Simulation summary

1. 3C-SiC (space group F-43m, No. 216), pair made of nitrogen replacing carbon and a silicon monovacancy, 3C polytype, charge 0, spin 3/2, about C3v symmetry, nucleus: Si with 4 C at 1.88 to 1.89 Å, 4.6 Å from the atom with the most spin, mean of 3 alike: hybrid DFT (HSE06) (remark: a state with opposed spins is lower; not HSE06's ground state; the isotropic part lacks core polarization) ²⁹Si principal hyperfine coupling constant (smallest in magnitude) -1.59 MHz, ²⁹Si principal hyperfine coupling constant (intermediate in magnitude) -1.66 MHz, ²⁹Si principal hyperfine coupling constant of largest magnitude -2.99 MHz
2. Si, pair made of a substitutional boron atom and the chromium interstitial, charge +1, spin 2, about Cs symmetry, nucleus: Si with 1 B at 2.09 Å and 3 Si at 2.39 Å, 4.32 Å from the atom with the most spin: hybrid DFT (HSE06) (remark: the isotropic part lacks core polarization) ²⁹Si principal hyperfine coupling constant (smallest in magnitude) -8.16 MHz, ²⁹Si principal hyperfine coupling constant (intermediate in magnitude) -8.26 MHz, ²⁹Si principal hyperfine coupling constant of largest magnitude -9.36 MHz
3. β-Si3N4, pair made of magnesium replacing silicon and the hydrogen interstitial, charge 0, spin 1/2, about Cs symmetry, nucleus: Si with 4 N at 1.72 to 1.74 Å, 1.74 Å from the atom with the most spin: hybrid DFT (HSE06) (remark: the isotropic part lacks core polarization) ²⁹Si principal hyperfine coupling constant (smallest in magnitude) 27.0 MHz, ²⁹Si principal hyperfine coupling constant (intermediate in magnitude) 27.5 MHz, ²⁹Si principal hyperfine coupling constant of largest magnitude 27.8 MHz
4. quartz (SiO2) (space group P3221, No. 154), nitrogen interstitial, charge 0, spin 1/2, about C1 symmetry, nucleus: Si with 4 O at 1.61 Å, 4.23 Å from the atom with the most spin: hybrid DFT (HSE06) (remark: the isotropic part lacks core polarization) ²⁹Si principal hyperfine coupling constant (smallest in magnitude) -0.32 MHz, ²⁹Si principal hyperfine coupling constant (intermediate in magnitude) -0.43 MHz, ²⁹Si principal hyperfine coupling constant of largest magnitude -0.95 MHz